Simulation summary

Compound, Space group, System, Theory, Remark, Result
ordered Ge0.25Si0.75, No. 115, "Co_Si defect, chemically ordered alloy, 1c position with a first shell of 4 Si at a mean radius of 2.36 Å", r2SCAN with HSE06 band edges, this method missed its lab check, highest stable charge state 1 e; q_min (lowest stable charge state) -1 e
3C-SiC, F-43m, Re on Si's site, r2SCAN with HSE06 band edges, a charge may not be stable, highest stable charge state 3 e
InP, -, B_i defect, r2SCAN+rVV10 with HSE06 band edges, a lower state may be missing, highest stable charge state 3 e; q_min (lowest stable charge state) 0.00 e
beta-Si3N4, -, Ir_Si defect, DD-RSH-CAM, a charge may not be stable; the carriers may be the host's own, highest stable charge state 2 e